First-principles data

β-Si3N4 (P63/m), neutral N vacancy (site 1 of 2), 28-atom cell, Si-rich by PET-OMat-S (machine-learned potential) => defect formation enthalpy ΔHf 2.90 eV
triclinic ordered Sb₂Se₁.₅Te₁.₅ (P1̄), neutral tellurium-site vacancy (6-fold site), 30-atom host supercell, chemical potentials taken from the elemental phases by r2SCAN+D3(BJ) (remark: doubtful: it includes the strain energy of another functional's geometry) => defect formation enthalpy ΔHf 1.53 eV
anatase hafnium oxide, neutral hafnium-site vacancy, 30-site supercell, μ_Hf at the Hf-rich limit by WC (remark: doubtful: it includes the strain energy of another functional's geometry) => defect formation enthalpy ΔHf 18.39 eV
monoclinic ordered Ge₀.₄Sn₀.₆ (C2/m), neutral antisite germanium on the tin sublattice (next to 3 Ge and 1 Sn), 30-site supercell, μ_Sn at the Sn-rich limit by r2SCAN+D3(BJ) => defect formation enthalpy ΔHf 0.15 eV
rock-salt hafnium carbide (Fm3̄m), neutral hafnium-site vacancy, 32-site supercell, μ_C at the C-rich limit by vdW-DF2 (remark: doubtful: it includes the strain energy of another functional's geometry) => defect formation enthalpy ΔHf 5.38 eV
rhombohedral S₂Sb₂SnTe₂ (R3m), neutral tin-site vacancy, 28-atom host supercell, chemical potentials taken from the elemental phases by optB88-vdW (remark: doubtful: it includes the strain energy of another functional's geometry) => defect formation enthalpy ΔHf 2.03 eV
orthorhombic ordered Ga₀.₅Al₀.₅As₀.₅Sb₀.₅ (Pmm2), neutral antisite arsenic on the gallium sublattice, 32-atom host supercell, chemical potentials taken from the elemental phases by MACE-MPA-0 (machine-learned potential) => defect formation enthalpy ΔHf 1.29 eV
tetragonal BrClF₂Pb₂ (P4mm), neutral antisite lead on the bromine sublattice, 24-atom host supercell, chemical potentials taken from the elemental phases by PBE (remark: doubtful: it includes the strain energy of another functional's geometry) => defect formation enthalpy ΔHf 4.71 eV
BiSb₃Te₆, neutral antisite antimony on the tellurium sublattice (site 2 of 6) in a sheet, 20-atom host supercell, chemical potentials taken from the elemental phases by LDA (remark: doubtful: it includes the strain energy of another functional's geometry) => defect formation enthalpy ΔHf 0.86 eV
tetragonal iron diantimonide (I4/mcm), neutral antisite iron on the antimony sublattice, 24-site supercell, μ_Fe at the Fe-rich limit by PBEsol => defect formation enthalpy ΔHf 0.84 eV
hexagonal BNaPt₃ (P6/mmm), neutral boron-site vacancy, 30-atom host supercell, chemical potentials taken from the elemental phases by AM05 (remark: doubtful: it includes the strain energy of another functional's geometry) => defect formation enthalpy ΔHf 2.17 eV
orthorhombic ordered Ba₀.₅Sr₀.₅HfO₃ (Cmmm), neutral interstitial strontium, 30-atom host supercell, chemical potentials taken from the elemental phases by RPBE (remark: doubtful: it includes the strain energy of another functional's geometry) => defect formation enthalpy ΔHf 7.78 eV